Calculations on a neutral Cl vacancy in Fr2SiCl6 in Fm-3m (36-atom cell) with r2SCAN yield a total spin moment per cell of 1 μ_B and a largest on-site spin moment of 0.293 μ_B.
Calculations on the neutral v_C defect in AA-stacked graphite (C) (periodic cell with 72 atoms) with SCC-DFTB+LJ (tight binding) yield a total spin moment per cell of 2.068 μ_B and a largest on-site spin moment of 0.533 μ_B.
With LDA, we obtain for a neutral Cl vacancy (5-fold site) in FrCuCl3 in C2/c (30-atom cell) a total spin moment per cell of 4.999 μ_B and a largest on-site spin moment of 0.470 μ_B.
Calculations on Cd substituting for Tl (9-fold site) in GdTl9Te6 in I4/m (1 in 18) with HSE06+SOC yield a total spin moment per cell of 12.99 μ_B, a largest on-site spin moment of 6.852 μ_B and a maximum on-site orbital magnetic moment (absolute value) of 0.013 μ_B.
With PBEsol, we obtain for the Co_Cu defect (site 1 of 2) in kesterite Cu2ZnSnSe4 (1-in-8 replacement) (remark: doubtful: the moment doesn't fit the electron count, so bands are partly filled on this k-mesh) a total spin moment per cell of 2.37 μ_B and a largest on-site spin moment of 1.785 μ_B.
Calculations on Cr substituting for Sn in rock-salt SnTe in Fm-3m (1 in 16) with PBEsol+U yield a total spin moment per cell of 4.003 μ_B and a largest on-site spin moment of 4.201 μ_B.
With PBEsol, we obtain for the Cd_Ag defect in tetragonal AgCuAsO4 in No. 82 (1-in-4 replacement) a total spin moment per cell of 2.934 μ_B and a largest on-site spin moment of 0.440 μ_B.
Calculations on the Mn_Ag defect in tetragonal Ag2ZnSnS4 in No. 121 (1-in-8 replacement) with PBEsol (remark: doubtful: the moment doesn't fit the electron count, so bands are partly filled on this k-mesh) yield a total spin moment per cell of 4.519 μ_B and a largest on-site spin moment of 3.976 μ_B.
Calculations on the O_F defect (site 3 of 3) in orthorhombic BaSn2F5I in No. 51 (1-in-20 replacement) with HSE06 (remark: doubtful) yield a total spin moment per cell of 0.000 μ_B and a largest on-site spin moment of 0.000 μ_B.
With AM05, we obtain for the neutral v_N defect (next to 2 Li, 2 Nb and 2 Sc) in orthorhombic LiSc2NbN4 in No. 42 (periodic cell with 32 atoms) a total spin moment per cell of 0.934 μ_B and a largest on-site spin moment of 0.061 μ_B.
With PBEsol, we obtain for Fe substituting for Ti (6-fold site) in Ti4AlN3 in P63/mmc (4.17% Fe) (remark: doubtful: the moment doesn't fit the electron count, so bands are partly filled on this k-mesh) a total spin moment per cell of 4.318 μ_B and a largest on-site spin moment of 3.026 μ_B.
With r2SCAN, we obtain for the Y_Ta defect in wolframite-type GaTaO4 (1-in-4 replacement) a total spin moment per cell of 2 μ_B and a largest on-site spin moment of 0.316 μ_B.
Calculations on the neutral v_Te defect (site 2 of 2) in rhombohedral Y8CGe3Te4 in No. 166 (periodic cell with 32 atoms) with r²SCAN+rVV10 (remark: doubtful: the moment doesn't fit the electron count, so bands are partly filled on this k-mesh) yield a total spin moment per cell of 0.977 μ_B and a largest on-site spin moment of 0.030 μ_B.
With mBJ, we obtain for the Rh_Pb defect in tetragonal PbTiO3 (1-in-8 replacement) a total spin moment per cell of 1 μ_B and a largest on-site spin moment of 0.848 μ_B.
With LDA+U, we obtain for the N_O defect in ilmenite NiTiO3 in No. 148 (1-in-24 replacement) (remark: not the ground state) a total spin moment per cell of 15 μ_B and a largest on-site spin moment of 1.668 μ_B.
Calculations on the neutral v_Ga defect (site 1 of 2) in monoclinic In5Ga2PSb6 in No. 8 (periodic cell with 42 atoms) with HSE06 (remark: doubtful) yield a total spin moment per cell of 0.500 μ_B and a largest on-site spin moment of 0.035 μ_B.